Computed values

Crystal & Case & Theory & Remark & ⁹¹Zr quadrupole coupling constant C$_{Q}$ [MHz] \\
\hline
monoclinic ZrO$_{2}$ & $\mathrm{Ti_{Zr}}$–$\mathrm{V_{O}}$ complex, charge -1, spin 1/2, on the O site with 3 Zr at a mean 2.09 Å, about C1 symmetry, nucleus: Zr with 6 O at 2.04 to 2.29 Å, 3.85 Å from the atom with the most spin & DD-PBE0 on HSE06 geometries & not checked against measurements; the sign means little, as η is near 1 & 38.9 \\